With PET-OMAD-S (machine-learned potential), we obtain for MoTiHf₂N₂ (space group Amm2, #38) an E_form of -1.2 eV per atom.
With r²SCAN, we obtain for a La atom occupying an Y lattice site (La(Y)) (14-fold site) in Pt₃RuY₄ (space group P4/mmm, #123) (1 in 16) an a of 3.458 Å, a cell parameter along the c axis of 13.97 Å, an avg. dopant–NN distance (14 neighbors) of 3.227 Å and a ΔV/V (per-atom volumes) of 0.922 %.
With HSE06, we obtain for the neutral Sn vacancy (V(Sn)) in Sn₃Y₂La₃ (space group P6₃/mcm, #193) (32-atom cell) an electronic density of states near the Fermi level (within about 0.4 eV) of 0.766 states/eV per atom.
Calculations on a (001) thin film of MoTa (about 11 Å thick ({110} on the underlying cubic axes), with Nb for the outermost Ta) with r²SCAN yield an electronic density of states near the Fermi level (within about 0.2 eV) of 0.736 states/eV per atom.
Calculations on a Co atom occupying a Si lattice site (Co(Si)) in Zn₂SiO₄-V (space group Imma, #74) (1 in 4) with PBEsol yield a M_tot per cell of 5 μ_B and a maximum local spin moment of 2.852 μ_B.
Calculations on La₄N₂SSe₂ (space group C2/m, #12) with PET-OMat-S (machine-learned potential) yield a K_0 of 52 GPa.
Calculations on Cs₂GeF₂Cl₄(100) (space group I4/mmm, #139) (7.0 Å film) with HSEsol+SOC yield a calculated smallest direct gap of 4.949 eV.
With r2SCAN+SOC, we obtain for an Al substitutional (Al(W)) in bcc W (1 in 32) an electronic density of states near the Fermi level (within about 0.4 eV) of 0.373 states/eV per atom.
Calculations on Rh₄Ir₅ (space group I4/mmm, #139) with r2SCAN+SOC yield an electronic density of states near the Fermi level (within about 0.2 eV) of 0.962 states/eV per atom.
With HSE06, we obtain for an As atom occupying a S lattice site (As(S)) (site 3 of 4) in RbSbS₂ (space group P1̄, #2) (1 in 16) an a of 6.668 Å, a lattice parameter b of 6.712 Å, a cell parameter along the c axis of 12.24 Å, a mean shortest interatomic distance from the doping site of 2.616 Å and a ΔV/V (per-atom volumes) of 2.592 %.
With N12, we obtain for Rb₂AsOF₅(100) (space group I4mm, #107) (11.8 Å film) an electron affinity χ of 2.6 eV.
Calculations on In substituting for Au (site 4 of 5) in Sr4Au5Ge3 (space group Cm) (1 in 15) with PET-MAD-S 1.6 (machine-learned potential) yield a substitution energy E_sub of 0.5 eV.
Calculations on GaInTe(112̄0) (space group P3m1, #156) (10.4 Å film) with HSE06 yield an electronic density of states near the Fermi level (within about 0.2 eV) of 0.215 states/eV per atom.
With PBEsol, we obtain for Ga₃Zr₁₀Sb₃ (space group P6̄2m, #189) an electronic density of states near the Fermi level (within about 0.4 eV) of 0.618 states/eV per atom.
Calculations on a neutral Pd vacancy in Sc4Pd2AgIn (space group R-3m) (32-atom cell) with vdW-DF2 yield an electronic density of states near the Fermi level (within about 0.4 eV) of 0.969 states/eV per atom.
With rev-vdW-DF2, we obtain for BaBi2O4 (space group C2/m) an effective mass of electrons of 0.45 m₀.